Simulation summary

- HCOOH* → HCO* + OH* on Rh(111) precovered with 6.0 Cl atoms/nm², slab cell with a surface area of 1.01 nm²: optB88-vdW//rev-vdW-DF2 (remark: not checked against measurements) energy change of the surface reaction, each species adsorbed on its own 0.55 eV